CuAgAl2Te4 in I-4 by PET-OMAD-S (machine-learned potential) -> bulk modulus K 52 GPa
Sc4AlN5 in I4/m by r2SCAN -> formation enthalpy -1.98 eV per atom
K2CaPbO4 in P2/m by SevenNet-l3i5 (machine-learned potential) -> mean atomic volume 16.4 Å³ per atom
YRhTe in F-43m by PBEsol -> electron effective mass m* 0.13 m_e
YSc5WO12 in P1, -2% (001) biaxial strain by r2SCAN -> strain energy per atom 9.084 meV per atom, average in-plane stress (σxx + σyy)/2 (tensile > 0) -6.339 GPa
ZrNi5 in Cmmm, -0.8% [010] uniaxial strain by EAM (force field) (remark: without LO-TO splitting) -> ω_max(Γ) 315 cm⁻¹
Cu2CdSnSe3Te in Cm, -1% (010) biaxial strain by BEEF-vdW (remark: without LO-TO splitting) -> ω_max(Γ) 205 cm⁻¹
Ga2AlN2P in Imm2, +1.6% (001) biaxial strain by PBEsol -> longest P bond length in the first coordination shell 2.323 Å, perpendicular strain ε⊥ along the (001) normal -1.789 %